Formula & Theory & Intra-adsorbate Cu–O bond length [Å] & Longest intra-adsorbate C-F bond length [Å] \\
\hline
Cu(CF3C(O)CC(CF3)O) adsorbed on Al/Cu-terminated η2-CuAl(001) (axes b < c < a) & rev-vdW-DF2 & 2.17 & 1.36 \\